Tris(dimethylamino)(methyl)silane adsorbed on OH-terminated amorphous SiO₂ (4.1 OH nm⁻²) (1.45 nm² cell) was studied in r2SCAN+rVV10 (remark: one patch of a glass that a learned potential made; the slab has a lower form), where its adsorption-induced dipole moment per cell, positive if its positive end points away from the surface equals 0.59 e Å, its vibrational zero-point term in the adsorption energy equals 0.10 eV and its entropy change on adsorption (harmonic approximation, 250 °C, 1 bar) equals -237 J/(mol K). Within PBE0-D3(BJ)//ωB97X-D3(BJ), the gas-phase dissociative ionization e⁻ + AlH3(PH3) → AlH2(PH3)⁺ + H + 2 e⁻ (remark: not checked against measurements) is found to have a 0 K thermochemical threshold energy of 9.38 eV. The Ruᵢ defect in α-aluminum trifluoride in R-3c was studied in HSE06 (remark: a lower state may be missing; the guest may have taken a host atom's site; this method missed its lab check on levels), where its ZPL energy for electron capture by the +3 charge state equals 6.97 eV, its Franck–Condon shift for electron capture at charge +3 equals 1.38 eV, its PL peak position for radiative electron capture by the +3 charge state equals 5.59 eV and its luminescence band width at room temperature for capture of an electron by the defect with charge +3 equals 0.72 eV. a single Cu adatom at a B-type step on Cu(111) with 50% Mg in the edge row, at every other site was studied in r2SCAN+rVV10 (remark: this method missed its lab check on barriers; the adatom is metastable, as it's lower once it enters or rearranges the surface; the added element's arrangement is assumed), where its activation energy for adatom hopping on the upper terrace equals 0.071 eV, its step-edge diffusion barrier (hopping along the step's foot) equals 0.440 eV, its step-descent barrier by hopping, from the upper step edge equals 0.700 eV, its Ehrlich–Schwoebel barrier for hopping (step-descent saddle energy minus terrace saddle energy) equals 0.450 eV, its downhill exchange barrier at the step, from the upper edge equals 0.178 eV and its step-edge (Ehrlich–Schwoebel) barrier for interlayer exchange, descent saddle minus terrace saddle equals -0.071 eV. Within PBEsol, P solute atom at the [1-10]-axis Σ11 symmetric tilt CSL boundary on the (113) plane of fcc Ir (one solute atom per 0.86 nm²) (remark: only its sign in r2SCAN was checked against measurements) is found to have a solute-induced change in the work of separation per solute atom in the Rice-Wang model, lowest-energy site on either fracture surface (negative = embrittling) of -2.90 eV. Within r2SCAN-D4//ωB97X-D3(BJ), the gas-phase dissociative ionization e⁻ + TiF(OH)3 → Ti(OH)3⁺ + F + 2 e⁻ (remark: not checked against measurements) is found to have a 0 K thermochemical threshold energy of 13.19 eV. the gas-phase reaction ZnBr2 + HF → ZnFBr + HBr was studied in transition-state theory on PBE0-D3(BJ) (remark: not checked against measurements; the saddle lies below the separated products; the barrier from the reactants' complex may be much higher), where its common logarithm of the pseudo-unimolecular rate constant in s⁻¹ at 200 °C with the co-reactant at 100 Pa equals -1.5, its common logarithm of the pseudo-unimolecular rate constant in s⁻¹ at 300 °C with the co-reactant at 100 Pa equals -0.3 and its common logarithm of the pseudo-unimolecular rate constant in s⁻¹ at 400 °C with the co-reactant at 100 Pa equals 0.4. the aqueous equilibrium [Co(H2O)6]²⁺ + C2H4N4 ⇌ [Co(C2H4N4)(H2O)5]²⁺ + H2O (ligand, in any protonation state: 3-amino-1,2,4-triazole) was studied in PBE0-D3(BJ)/SMD//B3LYP-D4 with no outer waters (remark: the same calculation in ωB97M-V/SMD missed its lab check; the method's mean absolute error on like measurements is 8.8 log units), where its log10 of the association constant at 25 °C equals 3.4.